First-principles data

CdAsP (P4₁22); r2SCAN+rVV10; formation energy -0.13 eV/atom
Pb₂Ac₂O₇ (Fd3̄m); r2SCAN; volume 16.1 Å³/atom
LaAlSi (I4₁md); r2SCAN; formation energy -0.74 eV/atom
KInBr₂ (P4/mmm); r2SCAN; net magnetic moment 0.00 μB/atom